Calculated properties

When Y6CuAg5 (Immm) is calculated with r²SCAN, the shear modulus is 30.3 GPa, the Young's modulus (Y) is 79.7 GPa, the Poisson's ratio is 0.32, the volumetric mass density is 6.74 g/cm3, the bulk modulus is 72.5 GPa and the elastic anisotropy index Aᵁ is 0.10.
When Ca3AgGa3Ge2 (P-62m, #189) is calculated with r²SCAN, the dip position in the reflection spectrum is 400 nm and the reflectance at the local minimum of the reflection spectrum is 51 %.